DFT results

HSE06 with spin–orbit coupling predicts that the In₀.₀₆₂₅Al₀.₅Ga₀.₄₃₇₅As/AlAs interface, (001) orientation, at the in-plane lattice constant of GaAs has a CBO (AlAs − In₀.₀₆₂₅Al₀.₅Ga₀.₄₃₇₅As) of -0.252 eV, a VBO (In₀.₀₆₂₅Al₀.₅Ga₀.₄₃₇₅As − AlAs) of 0.322 eV, a theoretical Eg(In₀.₀₆₂₅Al₀.₅Ga₀.₄₃₇₅As) of 1.90 eV and a theoretical Eg(AlAs) of 1.97 eV. HSE06 with spin–orbit coupling gives the In₀.₆₂₅Al₀.₃₇₅P/In₀.₈₇₅Al₀.₁₂₅As interface, (001) orientation, at the in-plane lattice constant of InP a CBO (In₀.₈₇₅Al₀.₁₂₅As − In₀.₆₂₅Al₀.₃₇₅P) of -0.795 eV, a VBO (In₀.₆₂₅Al₀.₃₇₅P − In₀.₈₇₅Al₀.₁₂₅As) of -0.542 eV, a theoretical Eg(In₀.₆₂₅Al₀.₃₇₅P) of 1.94 eV and a theoretical Eg(In₀.₈₇₅Al₀.₁₂₅As) of 0.600 eV. HSE06 with spin–orbit coupling predicts that the GaAs₀.₂₅Sb₀.₇₅/AlAs₀.₃₁₂₅Sb₀.₆₈₇₅ interface, (001) orientation, at the in-plane lattice constant of In₀.₈₁₂₅Ga₀.₁₈₇₅P has a CBO (AlAs₀.₃₁₂₅Sb₀.₆₈₇₅ − GaAs₀.₂₅Sb₀.₇₅) of 0.0164 eV, a VBO (GaAs₀.₂₅Sb₀.₇₅ − AlAs₀.₃₁₂₅Sb₀.₆₈₇₅) of 0.488 eV, a theoretical Eg(GaAs₀.₂₅Sb₀.₇₅) of 0.682 eV and a theoretical Eg(AlAs₀.₃₁₂₅Sb₀.₆₈₇₅) of 1.19 eV. HSE06 with spin–orbit coupling predicts that the Si₀.₅₉₃₇₅Ge₀.₄₀₆₂₅/Ge interface, (001) orientation, at the in-plane lattice constant of Ge has a CBO (Ge − Si₀.₅₉₃₇₅Ge₀.₄₀₆₂₅) of 0.432 eV, a VBO (Si₀.₅₉₃₇₅Ge₀.₄₀₆₂₅ − Ge) of -0.330 eV, a theoretical Eg(Si₀.₅₉₃₇₅Ge₀.₄₀₆₂₅) of 0.614 eV and a theoretical Eg(Ge) of 0.716 eV. a dielectric-dependent hybrid with spin–orbit coupling predicts that the β-Al₀.₇₅Ga₁.₂₅O₃/β-Al₀.₂₅In₀.₂₅Ga₁.₅O₃ interface, (−201) orientation, at the in-plane lattice constant of β-Ga₂O₃ has a CBO (β-Al₀.₂₅In₀.₂₅Ga₁.₅O₃ − β-Al₀.₇₅Ga₁.₂₅O₃) of -0.457 eV, a theoretical Eg(β-Al₀.₇₅Ga₁.₂₅O₃) of 5.73 eV and a theoretical Eg(β-Al₀.₂₅In₀.₂₅Ga₁.₅O₃) of 5.05 eV. HSE06 with spin–orbit coupling gives the Ge/Si₀.₂₁₈₇₅Ge₀.₇₈₁₂₅ interface, (110) orientation, at the in-plane lattice constant of Ge a CBO (Si₀.₂₁₈₇₅Ge₀.₇₈₁₂₅ − Ge) of -0.0330 eV, a VBO (Ge − Si₀.₂₁₈₇₅Ge₀.₇₈₁₂₅) of 0.149 eV, a theoretical Eg(Ge) of 0.716 eV and a theoretical Eg(Si₀.₂₁₈₇₅Ge₀.₇₈₁₂₅) of 0.832 eV. HSE06 with spin–orbit coupling gives the Si/Si₀.₃₇₅Ge₀.₆₂₅ interface, (001) orientation, at the in-plane lattice constant of Si₀.₆₈₇₅Ge₀.₃₁₂₅ a CBO (Si₀.₃₇₅Ge₀.₆₂₅ − Si) of 0.423 eV, a VBO (Si − Si₀.₃₇₅Ge₀.₆₂₅) of -0.497 eV, a theoretical Eg(Si) of 0.918 eV and a theoretical Eg(Si₀.₃₇₅Ge₀.₆₂₅) of 0.844 eV. HSE06 with spin–orbit coupling predicts that the In₀.₂₅Ga₀.₇₅As/In₀.₅Al₀.₅As₀.₈₇₅Sb₀.₁₂₅ interface, (001) orientation, at the in-plane lattice constant of InP has a CBO (In₀.₅Al₀.₅As₀.₈₇₅Sb₀.₁₂₅ − In₀.₂₅Ga₀.₇₅As) of 0.436 eV, a VBO (In₀.₂₅Ga₀.₇₅As − In₀.₅Al₀.₅As₀.₈₇₅Sb₀.₁₂₅) of 0.160 eV, a theoretical Eg(In₀.₂₅Ga₀.₇₅As) of 0.609 eV and a theoretical Eg(In₀.₅Al₀.₅As₀.₈₇₅Sb₀.₁₂₅) of 1.21 eV. HSE06 with spin–orbit coupling gives Al0.0625Ga0.9375N/Al0.6875Ga0.3125N on Al0.6875Ga0.3125N(10−10) a CBO (Al₀.₆₈₇₅Ga₀.₃₁₂₅N − Al₀.₀₆₂₅Ga₀.₉₃₇₅N) of 0.679 eV, a theoretical Eg(Al₀.₀₆₂₅Ga₀.₉₃₇₅N) of 3.54 eV and a theoretical Eg(Al₀.₆₈₇₅Ga₀.₃₁₂₅N) of 4.77 eV. HSE06 with spin–orbit coupling predicts that the Al₀.₁₈₇₅Ga₀.₈₁₂₅N/In₀.₀₆₂₅Al₀.₃₇₅Ga₀.₅₆₂₅N interface, (10−10) orientation, at the in-plane lattice constant of Al₀.₁₈₇₅Ga₀.₈₁₂₅N has a CBO (In₀.₀₆₂₅Al₀.₃₇₅Ga₀.₅₆₂₅N − Al₀.₁₈₇₅Ga₀.₈₁₂₅N) of 0.0150 eV, a theoretical Eg(Al₀.₁₈₇₅Ga₀.₈₁₂₅N) of 3.62 eV and a theoretical Eg(In₀.₀₆₂₅Al₀.₃₇₅Ga₀.₅₆₂₅N) of 3.68 eV. HSE06 with spin–orbit coupling predicts that the In₀.₁₂₅Al₀.₃₇₅Ga₀.₅As₀.₁₈₇₅Sb₀.₈₁₂₅/In₀.₁₈₇₅Al₀.₈₁₂₅As₀.₁₂₅Sb₀.₈₇₅ interface, (001) orientation, at the in-plane lattice constant of In₀.₃₁₂₅Ga₀.₆₈₇₅Sb has a CBO (In₀.₁₈₇₅Al₀.₈₁₂₅As₀.₁₂₅Sb₀.₈₇₅ − In₀.₁₂₅Al₀.₃₇₅Ga₀.₅As₀.₁₈₇₅Sb₀.₈₁₂₅) of 0.474 eV, a VBO (In₀.₁₂₅Al₀.₃₇₅Ga₀.₅As₀.₁₈₇₅Sb₀.₈₁₂₅ − In₀.₁₈₇₅Al₀.₈₁₂₅As₀.₁₂₅Sb₀.₈₇₅) of 0.229 eV, a theoretical Eg(In₀.₁₂₅Al₀.₃₇₅Ga₀.₅As₀.₁₈₇₅Sb₀.₈₁₂₅) of 0.663 eV and a theoretical Eg(In₀.₁₈₇₅Al₀.₈₁₂₅As₀.₁₂₅Sb₀.₈₇₅) of 1.37 eV. a dielectric-dependent hybrid with spin–orbit coupling predicts that SrZr0.25Ti0.75O3/Sr0.5Ca0.5Hf0.25Ti0.75O3 on CaZrO3(001) (remark: this method failed a lab check: barrier for electrons) has a CBO (Sr₀.₅Ca₀.₅Hf₀.₂₅Ti₀.₇₅O₃ − SrZr₀.₂₅Ti₀.₇₅O₃) of 0.120 eV. HSE06 with spin–orbit coupling gives the Al₀.₃₁₂₅Ga₀.₆₈₇₅As₀.₆₈₇₅Sb₀.₃₁₂₅/Al₀.₅Ga₀.₅As₀.₃₇₅Sb₀.₆₂₅ interface, (001) orientation, at the in-plane lattice constant of InP a CBO (Al₀.₅Ga₀.₅As₀.₃₇₅Sb₀.₆₂₅ − Al₀.₃₁₂₅Ga₀.₆₈₇₅As₀.₆₈₇₅Sb₀.₃₁₂₅) of 0.401 eV, a VBO (Al₀.₃₁₂₅Ga₀.₆₈₇₅As₀.₆₈₇₅Sb₀.₃₁₂₅ − Al₀.₅Ga₀.₅As₀.₃₇₅Sb₀.₆₂₅) of -0.121 eV, a theoretical Eg(Al₀.₃₁₂₅Ga₀.₆₈₇₅As₀.₆₈₇₅Sb₀.₃₁₂₅) of 1.06 eV and a theoretical Eg(Al₀.₅Ga₀.₅As₀.₃₇₅Sb₀.₆₂₅) of 1.34 eV. HSE06 with spin–orbit coupling predicts that the Si/Ge interface, (110) orientation, at the in-plane lattice constant of Si₀.₂₅Ge₀.₇₅ has a CBO (Ge − Si) of 0.427 eV, a VBO (Si − Ge) of -0.690 eV, a theoretical Eg(Si) of 0.909 eV and a theoretical Eg(Ge) of 0.646 eV. Experiment gives the interface of Si with Ge a conduction band offset of 0.24 eV (in size, 298 K, n-Ge on p-Si heterojunction, capacitance-voltage) and a valence band offset of 0.83 eV (Ge's edge is the higher, (100) face, pseudomorphic, strained Ge on Si substrate, X-ray photoelectron spectroscopy). a dielectric-dependent hybrid with spin–orbit coupling gives the K₀.₅Ag₀.₅NbO₃/Sr₀.₅Pb₀.₅TiO₃ interface, (001) orientation, at the in-plane lattice constant of KTa₀.₅Sb₀.₅O₃ (remark: this method failed a lab check: barrier for electrons) a CBO (Sr₀.₅Pb₀.₅TiO₃ − K₀.₅Ag₀.₅NbO₃) of 0.522 eV. a dielectric-dependent hybrid with spin–orbit coupling predicts that the LaScO₃/LaYO₃ interface, (001) orientation, at the in-plane lattice constant of PbZrO₃ (remark: this method failed a lab check: barrier for electrons) has a CBO (LaYO₃ − LaScO₃) of 0.681 eV. HSE06 with spin–orbit coupling predicts that the InAs₀.₁₈₇₅P₀.₈₁₂₅/InP interface, (001) orientation, at the in-plane lattice constant of InAs₀.₁₈₇₅P₀.₈₁₂₅ has a CBO (InP − InAs₀.₁₈₇₅P₀.₈₁₂₅) of 0.0833 eV, a VBO (InAs₀.₁₈₇₅P₀.₈₁₂₅ − InP) of 0.0798 eV, a theoretical Eg(InAs₀.₁₈₇₅P₀.₈₁₂₅) of 1.16 eV and a theoretical Eg(InP) of 1.32 eV. HSE06 with spin–orbit coupling gives the InAs₀.₃₇₅P₀.₆₂₅/In₀.₆₈₇₅Al₀.₃₁₂₅P interface, (001) orientation, at the in-plane lattice constant of InP a CBO (In₀.₆₈₇₅Al₀.₃₁₂₅P − InAs₀.₃₇₅P₀.₆₂₅) of 0.591 eV, a VBO (InAs₀.₃₇₅P₀.₆₂₅ − In₀.₆₈₇₅Al₀.₃₁₂₅P) of 0.288 eV, a theoretical Eg(InAs₀.₃₇₅P₀.₆₂₅) of 0.956 eV and a theoretical Eg(In₀.₆₈₇₅Al₀.₃₁₂₅P) of 1.83 eV. HSE06 with spin–orbit coupling gives the Cd₀.₉₃₇₅Mg₀.₀₆₂₅S/Hg₀.₃₇₅Zn₀.₁₂₅Mg₀.₅S interface, (001) orientation, at the in-plane lattice constant of Hg₀.₆₂₅Mg₀.₃₇₅S a CBO (Hg₀.₃₇₅Zn₀.₁₂₅Mg₀.₅S − Cd₀.₉₃₇₅Mg₀.₀₆₂₅S) of 0.0970 eV, a VBO (Cd₀.₉₃₇₅Mg₀.₀₆₂₅S − Hg₀.₃₇₅Zn₀.₁₂₅Mg₀.₅S) of -0.0648 eV, a theoretical Eg(Cd₀.₉₃₇₅Mg₀.₀₆₂₅S) of 2.22 eV and a theoretical Eg(Hg₀.₃₇₅Zn₀.₁₂₅Mg₀.₅S) of 2.25 eV. HSE06 with spin–orbit coupling gives Al0.125Ga0.875As/In0.1875Ga0.8125As0.25P0.75 on GaAs(110) a CBO (In₀.₁₈₇₅Ga₀.₈₁₂₅As₀.₂₅P₀.₇₅ − Al₀.₁₂₅Ga₀.₈₇₅As) of 0.0699 eV, a VBO (Al₀.₁₂₅Ga₀.₈₇₅As − In₀.₁₈₇₅Ga₀.₈₁₂₅As₀.₂₅P₀.₇₅) of 0.222 eV, a theoretical Eg(Al₀.₁₂₅Ga₀.₈₇₅As) of 1.44 eV and a theoretical Eg(In₀.₁₈₇₅Ga₀.₈₁₂₅As₀.₂₅P₀.₇₅) of 1.73 eV. HSE06 with spin–orbit coupling gives In0.875Al0.125Sb/In0.625Al0.375Sb on InSb(001) a CBO (In₀.₆₂₅Al₀.₃₇₅Sb − In₀.₈₇₅Al₀.₁₂₅Sb) of 0.250 eV, a VBO (In₀.₈₇₅Al₀.₁₂₅Sb − In₀.₆₂₅Al₀.₃₇₅Sb) of 0.0447 eV, a theoretical Eg(In₀.₈₇₅Al₀.₁₂₅Sb) of 0.234 eV and a theoretical Eg(In₀.₆₂₅Al₀.₃₇₅Sb) of 0.528 eV. HSE06 with spin–orbit coupling predicts that In0.25Ga0.75Sb/Al0.5625Ga0.4375Sb on InP0.3125Sb0.6875(001) has a CBO (Al₀.₅₆₂₅Ga₀.₄₃₇₅Sb − In₀.₂₅Ga₀.₇₅Sb) of 0.590 eV, a VBO (In₀.₂₅Ga₀.₇₅Sb − Al₀.₅₆₂₅Ga₀.₄₃₇₅Sb) of 0.211 eV, a theoretical Eg(In₀.₂₅Ga₀.₇₅Sb) of 0.0990 eV and a theoretical Eg(Al₀.₅₆₂₅Ga₀.₄₃₇₅Sb) of 0.901 eV. HSE06 with spin–orbit coupling predicts that the In₀.₈₁₂₅Al₀.₁₈₇₅As/In₀.₆₈₇₅Ga₀.₃₁₂₅As₀.₅P₀.₅ interface, (001) orientation, at the in-plane lattice constant of InP has a CBO (In₀.₆₈₇₅Ga₀.₃₁₂₅As₀.₅P₀.₅ − In₀.₈₁₂₅Al₀.₁₈₇₅As) of 0.0397 eV, a VBO (In₀.₈₁₂₅Al₀.₁₈₇₅As − In₀.₆₈₇₅Ga₀.₃₁₂₅As₀.₅P₀.₅) of 0.155 eV, a theoretical Eg(In₀.₈₁₂₅Al₀.₁₈₇₅As) of 0.751 eV and a theoretical Eg(In₀.₆₈₇₅Ga₀.₃₁₂₅As₀.₅P₀.₅) of 0.945 eV. HSE06 with spin–orbit coupling gives the In₀.₅Ga₀.₅P/In₀.₁₂₅Al₀.₄₃₇₅Ga₀.₄₃₇₅P interface, (001) orientation, at the in-plane lattice constant of GaAs a CBO (In₀.₁₂₅Al₀.₄₃₇₅Ga₀.₄₃₇₅P − In₀.₅Ga₀.₅P) of -0.157 eV, a VBO (In₀.₅Ga₀.₅P − In₀.₁₂₅Al₀.₄₃₇₅Ga₀.₄₃₇₅P) of 0.106 eV, a theoretical Eg(In₀.₅Ga₀.₅P) of 1.94 eV and a theoretical Eg(In₀.₁₂₅Al₀.₄₃₇₅Ga₀.₄₃₇₅P) of 1.89 eV.